DFT results

At the RPBE on rescaled rev-vdW-DF2 geometries level, Ni substituting for one Pt atom at a depth of 2.3 Å in Pt(111) (remark: the same calculation in rev-vdW-DF2 missed its lab check on pure metals; magnetic, but relaxed without spin; reference state: magnetic, but relaxed without spin) shows an energy change on moving the impurity to this site from an equivalent site 4.6 Å below the surface of -0.03 eV.
At the HSE06+rVV10 on r2SCAN+rVV10 geometries level, one Al atom on free-standing monolayer 1H-MoS2 with O in place of both S atoms of one column (where it lands, in a periodic sheet of 81 atoms) (remark: the spin state depends on the k-mesh) shows a highest occupied eigenvalue aligned to the electrostatic vacuum potential on the atom's side of -4.64 eV and an absolute LUMO level on the vacuum scale, atom side of -4.26 eV.
At the harmonic transition-state theory on r2SCAN+rVV10//rev-vdW-DF2 level, the reaction Zn(C2H5)2* + MoO2Br2* → Zn(C2H5)2Br* + MoO2Br* on Mo(110) (remark: the same calculation in rev-vdW-DF2 missed its lab check on barriers; no saddle, and the path may rise further; a reactant or product has no intact minimum) shows a 200 °C forward rate constant per site at unit coverages, log10(k/s⁻¹) of 4.1, a 300 °C forward rate constant per site at unit coverages, log10(k/s⁻¹) of 5.4 and a 400 °C forward rate constant per site at unit coverages, log10(k/s⁻¹) of 6.4.
According to RPBE on rescaled r2SCAN geometries, a free-standing 1.09 nm diameter [110] nanowire of Nb in Im-3m (24 atoms per repeat) (remark: not checked against measurements) has a per-atom excess energy E_exc vs. bulk (0 K) of 0.907 eV per atom and an excess energy normalized by the nominal surface area at 0 K of 2.14 J m⁻².
At the transition-state theory on rev-vdW-DF2//r2SCAN+rVV10 (no better than guessing on published processes) level, the initial uptake of MoCl5 after the inhibitor aniline (100 Pa; a full layer wherever it stays) on bare Mo(110) versus dried amorphous SiO2, with strained, exposed Si and 1.4 free OH per nm² (precursor at 10 Pa) (remark: this method missed its lab check on sticking probabilities; first steps on ideal surfaces, not a film's selectivity; one patch of a glass that a learned potential made; the limits are for a further step that takes 1 s or no time; the slab has a lower form; this approach missed its lab check on selectivity; uptake on dried SiO2 is rough) shows a lower limit of log10 of the uptake rate on Mo(110) over that on dried SiO2 (250 °C) of -2.9, a lower limit of log10 of the uptake rate on Mo(110) over that on dried SiO2 (550 °C) of -3.6, a upper limit of log10 of the uptake rate on Mo(110) over that on dried SiO2 (250 °C) of 0.0 and a upper limit of log10 of the uptake rate on Mo(110) over that on dried SiO2 (550 °C) of -2.0.
According to detailed balance with unit sticking on optB88-vdW//rev-vdW-DF2, adsorbed CH₃C(CH₂)CH₃ on Al-terminated θ-CuAl₂(001) (remark: the same calculation in rev-vdW-DF2 missed its lab check on binding energies) has a log10 of the thermal desorption rate constant k_des in s⁻¹ at 200 °C of 6.8, a log10 of the thermal desorption rate constant k_des in s⁻¹ at 300 °C of 8.6 and a log10 of the thermal desorption rate constant k_des in s⁻¹ at 400 °C of 9.9.
According to DD-PBE0 on HSE06 geometries, interstitial Ti in monoclinic HfO2 in P21/c (charge +1, spin 1/2, about Ci symmetry, nucleus: Hf with 7 O at 2.03 to 2.24 Å, 3.3 Å from the atom with the most spin, mean of 2 alike) (remark: hardly checked against measurements for such a metal; the isotropic part lacks core polarization) has a Hf-177 isotropic HFCC of 2.48 MHz and an axial part (A∥ − A_iso)/2 of the ¹⁷⁷Hf hyperfine tensor of 0.17 MHz.
According to RPBE//rev-vdW-DF2, the reaction IrO(CH2CHCHCH2)* → IrO* + CH2CHCHCH2* on Ir(111) (remark: this method puts whole depositions too far uphill) has a reaction energy with each species adsorbed separately of -0.64 eV.
According to HISS, interstitial H near the interface of HfO2 on Si(001) (0.6 Å into the Si from interface 1, the upper (001) face of Si against HfO2, bonded to 1 O at charge +1, bonded to 1 Hf + 1 Si at charge -1) (remark: one site in one model; its depth differs with its charge; the same calculation in HSE06 missed its lab check) has a U_eff (q = 0) of -1.65 eV.
According to RPBE, H solute at the (112̄1)[11̄00] symmetrical tilt grain boundary in hcp Ru (one solute atom per 0.84 nm²) (remark: only its sign in r2SCAN was checked against measurements) has a Rice-Wang change in work of separation per solute atom, solute at its most stable site on either fracture surface (negative if embrittling) of -0.94 eV.
According to LC-ωPBE-D3(BJ)/SMD//B3LYP-D4, aqueous-phase rupture of the Sn–O linkage by NH₃ in a tin-oxo photoresist modeled as the cluster Sn(CH₃)(OH)₂-OSn(OH)₂CH₃ (3 further explicit waters, etchant at 1 mol/L, a path on which the metal first binds the new group) (remark: this method missed its lab check; the metal has fewer neighbors than in many solids, so may react far more easily than its film; the metal may hold too few waters; ωB97M-V's barriers on metals are below measured ones; forms with a further bridge, which can be much lower, were left out) has a Gibbs energy of activation at 25 °C taken as the largest increase from the reactants or any preceding minimum of 26.5 kJ/mol and a log10 of the pseudo-first-order Eyring rate constant per bond in s⁻¹ at 25 °C and 1 mol/L etchant of 8.2.
At the HSE06 on r2SCAN geometries level, an In atom (bonded to 6 O; 3.58 Å from the defect) at interstitial H (charge -1; as H on metal; nearest metals In at 1.8 Å, In at 2.1 Å, Ga at 3.3 Å, Zn at 3.4 Å and In at 3.6 Å) in amorphous 2:2:1 indium-gallium-zinc oxide (remark: such values missed their lab check, which had only other elements; a learned potential made the glass; usually not the lowest form at this charge) shows a QCC C_Q for In-115 of -271 MHz.
According to DFT (r2SCAN), As on O's site in MgO in Fm-3m has a net atomic charge of As from Bader analysis, defect charge state -1 of -2.29 e.
At the DFT (r2SCAN) level, W substituting for Si at the Σ11 (113)[1-10] symmetric tilt grain boundary in fluorite CoSi2 (most stable site, one solute atom per 0.94 nm²) shows a solute-to-nearest-Co distance for the W solute of 2.33 Å, a solute-to-nearest-Si distance for the W solute of 2.58 Å, a net atomic charge of the W solute (Bader) of 0.82 e and a V_Vor(W solute) of 14.2 Å³.
According to r2SCAN+rVV10, a free-standing (100) film of 6 cation layers cut from polar orthorhombic (Pca21) Hf0.5Zr0.5O2 (polar axis c, Hf and Zr in alternate planes, at +3% biaxial strain, bare) (remark: not checked against measurements; it may have no barrier to the lower form; only metastable) has a polar displacement at the film center normalized to the bulk value (along the bulk polar direction) of 84 %, an in-plane cation–anion polar displacement magnitude δ_∥ at the film center of 0.229 Å and an out-of-plane cation displacement relative to the anions at the slab centre (towards the positive face) of 0.008 Å.
At the PBE0-D3(BJ)//ωB97X-D3(BJ) level, gaseous RuFCl2⁺ (triplet, cation of: dichlorofluororuthenium) (remark: the singlet is spin-contaminated, so the true gap is probably about twice this; a ground state's spin is unsure) shows a relative electronic energy of the singlet (triplet = 0) of 0.33 eV.